Computed values

## LiIrF6 (R-3m)
DFT (PBEsol) results
net magnetic moment μ: 0.2 μB/atom

## ScMn6Al2Ge4 (P-6m2), no spin
DFT (PBEsol) results
mean atomic volume: 13 Å3/atom